DFT results

[r2SCAN+rVV10] KSr3Br7 (C2/m): mean electron effective mass = 0.39 electron masses
[r2SCAN+U+rVV10] FePdBr5 (C2/c): mean electron effective mass = 1.10 electron masses